DFT results

[r²SCAN+rVV10] Nb2O5 (100) covered by Co2Si (001) (remark: this method failed a lab check: work of separation): work of separation = 1.42 J/m^2
[r²SCAN+rVV10] I-42m Cu2ZnGeS4(001) on P4/mmm Ca3BN3(110): work of separation = 0.989 J/m^2, shortest distance across the interface = 1.85 Å, dipole-induced potential shift at the interface = 1.38 eV
[r²SCAN+rVV10] Ge (110) covered by LaInO3 (001), coincidence cell 2: work of separation = 1.41 J/m^2, shortest distance across the interface = 1.84 Å, dipole-induced potential shift at the interface = -0.849 eV
[r²SCAN+rVV10] Fe (110) in contact with LaGaO3 (100) (remark: this method failed a lab check: a work of adhesion's change between two substrates): work of separation = 2.11 J/m^2, metal–substrate work of adhesion W_a (not exceeding 2σ_metal) = 2.11 J/m^2, wetting angle θ = 105 deg
[r²SCAN+rVV10] InP (110) covered by TiSi2 (010) (Cmcm) (remark: this method failed a lab check: work of separation): work of separation = 1.79 J/m^2
[r²SCAN+rVV10] hexagonal CdS (10-10) covered by LaCuO2 (11-20): work of separation = 0.735 J/m^2, shortest distance across the interface = 2.28 Å, dipole-induced potential shift at the interface = -1.85 eV
[r²SCAN+rVV10] K2UO4 (001) covered by PdAs2 (100) (remark: this method failed a lab check: work of separation): work of separation = 0.402 J/m^2
[r²SCAN+rVV10] t-HfO2 (101) covered by Ba2ZnAs2 (010): work of separation = 0.852 J/m^2, shortest distance across the interface = 2.75 Å, dipole-induced potential shift at the interface = -1.82 eV